MN15 gives C9H4Cl3IO [P-1] (external pressure of 6 GPa) a calculated bandgap energy of 5.66 eV.
HSE06 predicts that Ba2InTe4 [P21/m] (+3% biaxial strain in the (001) plane) has a calculated bandgap energy of 0.00 eV.
HSE06 predicts that AlKTe2 [P42/m] (ε_biax = +3% in the (001) plane, all other strains zero) has a calculated bandgap energy of 2.82 eV.
HSE06 gives MgHg2STe2 [I-4m2] a calculated bandgap energy of 0.98 eV.
LDA gives Ir4Ta4CaBa3 [I4mm] (+2.4% strain applied along the [100] axis) a calculated bandgap energy of 0.00 eV.
sX-LDA predicts that Al5GaP5As [P3m1] (ε_biax = -3.6% in the (0001) plane, all other strains zero) has a calculated bandgap energy of 1.21 eV.
HSE06 predicts that Cd3MgS2TeSe [Pm] (using the MgZn3S2TeSe cell parameters) has a calculated bandgap energy of 1.89 eV.
HISS predicts that ZrHf2O [Cc] (-0.5% biaxial strain parallel to (001)) has a calculated bandgap energy of 0.00 eV.
MS0 predicts that CSi5 [C222] (+3% biaxial strain parallel to (010)) has a calculated bandgap energy of 0.50 eV.
Measurements on unstrained HgSe (F-43m) find a band gap of 0.0 eV (zero-gap material). PBEsol gives HgSe [P3221] (+1.6% uniaxial strain along [1-100]) a calculated bandgap energy of 0.55 eV.
rev-vdW-DF2 gives PtSnSe3 [P-1] (C2/m order) a calculated bandgap energy of 0.51 eV.
r2SCAN gives Ge2SnTe4 [C2/m] (-1.6% biaxial strain parallel to (001)) a calculated bandgap energy of 0.00 eV.
MS0 predicts that BiSc4S3 [I4/mmm] has a calculated bandgap energy of 0.00 eV.
M06-SX gives B5AlP5As [P3m1] (-3% strain applied along the [11-20] axis) a calculated bandgap energy of 0.00 eV.
evGW0@r2SCAN gives C5RuSe5 [C2/c] a calculated bandgap energy of 2.34 eV.
LAK predicts that Si2H6O2S [Cmcm] has a calculated bandgap energy of 3.80 eV.